{"compound": "Sn2Ge3Te5", "space_group": "R-3m", "method": "PET-OMat-S (machine-learned potential)", "ΔE_f [eV atom⁻¹]": -0.16}
{"compound": "Sc-Ag-Zn compound ScAgZn6", "space_group": "Amm2, no. 38", "method": "PET-OMat-S (machine-learned potential)", "ΔE_f [eV atom⁻¹]": -0.14}
{"compound": "Cu-In-Sn compound Cu2InSn", "space_group": "Pmmn, no. 59", "system": "geometry optimized from Pmmn", "method": "MS1", "remark": "doubtful: it includes the strain energy of another functional's geometry", "ΔE_f [eV atom⁻¹]": -0.05}
{"compound": "Cr-Ni compound Cr3Ni", "space_group": "Cmmm, no. 65", "method": "SevenNet-0 (machine-learned potential)", "remark": "doubtful: it relaxed to a cell whose proportions differ from the given one's by over 8%", "ΔE_f [eV atom⁻¹]": -0.02}
{"compound": "CaHg3STe3", "space_group": "Amm2, no. 38", "method": "PET-OMat-S (machine-learned potential)", "ΔE_f [eV atom⁻¹]": -0.38}
{"compound": "Sr-Ag compound SrAg3", "space_group": "R-3m, no. 166", "method": "GGA-PBEsol", "ΔE_f [eV atom⁻¹]": -0.16}
{"compound": "magnesium carbodiimide (MgCN2)", "space_group": "C2/m, no. 12", "method": "rev-vdW-DF2", "ΔE_f [eV atom⁻¹]": -0.74, "experimental value": "MgCN2 (R-3m): formation enthalpy -60.3 kcal/mol, or -0.654 eV/atom (298 K)"}
{"compound": "potassium hexaiodotellurate(IV) (K2TeI6)", "space_group": "R-3, no. 148", "method": "r2SCAN+D3(BJ)", "ΔE_f [eV atom⁻¹]": -1.10}